We ran DFT (r2SCAN) on La3YTa2Nb2O16 [C2] and found that its energy of mixing ΔE_mix (reference states: La2TaNbO8 and Y2TaNbO8, both in space group C2) is 8.885 meV/atom.